CrMoHf (Imma, No. 74) by r²SCAN -> worst-axis ρ0λ 29.6 ×10⁻¹⁶ Ω m²
Ti₄Zr₂C₃Sb₃ (C2/c, No. 15) by r²SCAN -> worst-axis ρ0λ 28.9 ×10⁻¹⁶ Ω m²